Computed values

Within HSE06, a Si vacancy with added 2 H near the interface of SiO2 on the polar faces of 4H-SiC (0.7 Å deep in 4H-SiC, interface 1, Si-face (0001) 4H-SiC/SiO₂) (remark: one site in one model; the passivant doesn't stay bonded at the defect; the defect moves or rebonds away from this site; includes a wider rearrangement of the stack; its depth differs with its charge; a broken-symmetry spin state; this method missed its lab check) is found to have a thermodynamic charge-state transition energy (+4/0) measured from the valence band top of 4H-SiC of 0.19 eV.